Computed values

| compound | space group | case | functional | density of states within about 0.2 eV of the Fermi level [states/eV per atom] |
|---|---|---|---|---|
| Ag2CuAl3 | Cmmm | on the lattice of Ru2CuAl3 | r2SCAN | 0.257 |